First-principles data

| Crystal | Symmetry | Method | Energy of formation [eV/atom] |
|---|---|---|---|
| ordered MgS₀.₈Te₀.₂ | I4̄ | DFT-PBEsol | -1.28 |
| ScO₂ | C2/m | RPA@r2SCAN | -3.15 |